Calculated properties

At the r2SCAN level, an O atom (bonded to 2 Ga and 1 Zn; 3.77 Å from the defect) at interstitial H (charge -1; as a hydroxyl; nearest metals Zn at 2.5 Å, Zn at 2.6 Å, Ga at 2.7 Å, In at 2.9 Å and Zn at 3.0 Å) in amorphous In-Ga-Zn oxide (In:Ga:Zn = 1:1:2) (remark: not checked against measurements; a learned potential made the glass; metals trap two of the electrons, and in HSE06 such forms are almost never as stable as charge +1; includes a lasting rearrangement of the glass; without the cell's charged background, about 0.2 eV higher per unit of positive charge; with the core hole its sign may differ) shows an O 1s binding energy shift in the initial-state approximation, relative to the O mean in the pristine film of 0.27 eV and an initial-state O 1s core-level binding energy shift relative to the same atom in the defect-free structure of -0.09 eV.